Calculated properties

| Formula | System | Functional | Remark | Principal ¹¹B hyperfine value (smallest in size) [MHz] | Principal ¹¹B hyperfine value (middle in size) [MHz] | Principal ¹¹B hyperfine value (largest in size) [MHz] | Core-polarization part of the isotropic ¹¹B hyperfine coupling [MHz] |
|---|---|---|---|---|---|---|---|
| zinc blende boron nitride | Cr_B center, charge 0, spin 3/2, about C2v symmetry, nucleus: B with 4 N at 1.53 to 1.58 Å, 2.6 Å from the atom with the most spin, mean of 2 alike | DFT-HSE06 | in a test radical the isotropic part was over 25% off the all-electron value | 3.92 | 3.94 | 7.97 | -0.30 |